r2SCAN meta-GGA predicts that LiLa(CO3)2 (#15) (absolute temperature 600 K) has a median free path (heat carriers) of 8.4 nm and a median lifetime (heat carriers) of 2.5 ps.

r2SCAN + spin-orbit coupling predicts that MnFeB (#2) has an orbital moments (spins along [0.08 0.63 1], Mn) of 0.015 μB, an orbital moments (spins along [0.08 0.63 1], Fe) of 0.045 μB, an orbital moments (spins along [−0.08 1 −0.48], Mn) of 0.012 μB and an orbital moments (spins along [−0.08 1 −0.48], Fe) of 0.037 μB.